First-principles data

- bare β-Si3N4(0001), Al atom (bonded to O and 2 C, and to N of the surface) of intact adsorbed AlMe2(OiPr), coverage 0.67 per nm²: HSE06 ΔSCF on r2SCAN+rVV10 geometries (remark: not checked against measurements; the surface is metastable, as it has a lower form; at best metastable, as a reacted form is lower) core-level Al 2p3/2 binding-energy shift (relative to Al bonded to O and 2 C in gaseous AlMe2(OiPr)) 1.41 eV
- rock salt GaN with Zn on 25% of the cation sites and Sn on 25% of the cation sites, stress-free, one quasi-random Ga24Zn12Sn12N48 cell: r2SCAN+rVV10 (remark: not checked against measurements) lattice constant a 4.357 Å
- bare CoSi2(111), ending in a Si-Co-Si trilayer, ordered monolayer of the amine C18H39N (R-NH2 → RNH2*, R = octadecyl), Γ = 3.28 molecules nm⁻², 2/cell: BEEF-vdW on rev-vdW-DF2 geometries (remark: this kind of calculation missed its lab check; such changes were mostly too negative) change in work function on coating -2.79 eV
- Se_Si–H complex near the Si(001)/SiO₂ interface, located in Si, interface 1 at a distance of 3.7 Å: r2SCAN (remark: one site in one model; not checked against measurements) passivation reaction energy (negative if exothermic) exchanging atoms with H2 molecules (Fermi level at mid-gap of Si) -0.34 eV
- amorphous phase of Hf₂Si₂O₅N₂, reaction Si-O + HCl → Si-Cl + H-O of one molecule with one Si-O bond, lowest value found among bonds of this type: rev-vdW-DF2 on r2SCAN+rVV10 geometries (remark: the same calculation in r2SCAN+rVV10 missed its lab check on reaction energies; a learned potential made the glass; the search is unsure in glasses with a metal; the attacked bond doesn't fully break) reaction energy (from the free gas and the empty glass, negative if favourable) -0.07 eV
- SiH₃Cl* → SiH₂Cl* + H* on the Si-terminated TaSi₂(101̄2) surface with 7.9 CH₃/nm² preadsorbed, surface cell area 1.53 nm²: harmonic transition-state theory on r2SCAN+rVV10//rev-vdW-DF2 (remark: the same calculation in rev-vdW-DF2 missed its lab check on clean surfaces' barriers; the surface itself rearranges; an adsorbed state may be short-lived; it may split as it lands; the layer has a lower arrangement that the search missed) log10 of the forward rate constant in s⁻¹ (200 °C) 12.3, log10 of the forward rate constant in s⁻¹ (300 °C) 12.4, log10 of the forward rate constant in s⁻¹ (400 °C) 12.5
- NiSi₂ (Fm3̄m, #225), vacancy-mediated migration of Li, on the Si sublattice, in a pair with one Si vacancy: RPBE on r2SCAN geometries (remark: the same calculation in r2SCAN missed its lab check; may not be converged with the cell's size; an upper bound) activation energy of diffusion at a fixed vacancy concentration 1.49 eV
- single F atom inserted into amorphous W₆₄B₂₀N₁₆, one simulation cell, top saddle of the lowest-energy percolating diffusion path, with B at 1.95 Å, W at 2.01 Å and W at 2.10 Å, ZPE neglected: r2SCAN (remark: not checked against measurements; one hop may have a higher saddle; for H in metallic glasses such barriers are mostly above the measured ones; a learned potential made the glass) activation energy of permeation (per atom, from F2 gas) 0.60 eV